Calculated properties

PBEsol run on P located at the Σ7 (0001) twist grain boundary of hcp Ru, 1.33 nm² per solute atom (remark: the same calculation in r2SCAN missed its lab check) finished: segregation energy at the most stable site, relative to a substitutional site in bulk Ru (negative = favorable segregation) = -1.08 eV